DFT results

Calculations on tetragonal YTeCl (#129) with PET-OMat-S+D3(BJ) (machine-learned potential) (remark: without LO-TO splitting) yield a highest zone-center phonon of 280 cm-1.
With DFT-PBEsol, we obtain for rhombohedral AlIn₆N₇ (#160) (remark: without LO-TO splitting) a highest zone-center phonon of 734 cm-1.
Calculations on cubic Au₇Ni (#225) with SevenNet-l3i5 (machine-learned potential) (remark: without LO-TO splitting) yield a highest zone-center phonon of 168 cm-1.
Calculations on rhombohedral Al₄Ag (#166) (in the CoAl₄ lattice) with DFT-PBEsol (remark: without LO-TO splitting) yield a highest zone-center phonon of 421 cm-1.